Computed values

[r²SCAN+rVV10] Fe4Pt3Pd2 (100) surface (C2/m, monoclinic), 8.0 Å thick (remark: doubtful): spin polarisation near the Fermi level = -61.19 %
[r²SCAN+rVV10] Fe6Ga (0001) surface (R-3m, rhombohedral), 17.1 Å thick (remark: doubtful): spin polarisation near the Fermi level = -21.05 %
[r²SCAN+rVV10] NbFeNiGa (I-4m2, tetragonal), neutral Fe on the Nb site, 32-atom simulation cell: spin polarisation near the Fermi level = -9.15 %, largest spin moment on one atom = 2.790 μB
[r2SCAN] Sr2NiZn2P3 (P63/mmc, hexagonal), Au-on-Zn substitution, on 1 of 12 sublattice sites (remark: doubtful): spin polarisation near the Fermi level = -22.51 %, largest spin moment on one atom = 0.287 μB
[PBEsol] CsVS2 (C2/c), (100) surface, 10.2 Å film (remark: doubtful): spin polarisation near the Fermi level = -50.09 %
[r²SCAN+rVV10] MnPt2Zn8 (Immm), (010) surface, 3.5 Å film (remark: not the ground state; doubtful): spin polarisation near the Fermi level = -28.60 %
[r²SCAN+D3(BJ)] HfZrVS6 (R3), neutral V-on-Hf antisite, 36-atom cell: spin polarisation near the Fermi level = 85.82 %, net spin moment of the cell = 5.002 μB, largest spin moment on one atom = 1.340 μB
[PBEsol] CrRu5Al4 (110) surface (P4/mmm, tetragonal), 4.2 Å thick (remark: doubtful): spin polarisation near the Fermi level = -13.63 %